DFT results

Q: What does revPBE give for cubic ordered ZnTe₀.₂₅Se₀.₇₅ (P4̄3m, cubic) (remark: doubtful: it includes the strain energy of another functional's geometry)?
A: The alloy formation enthalpy from the F4̄3m parent compounds ZnSe and ZnTe is 19.08 meV per atom.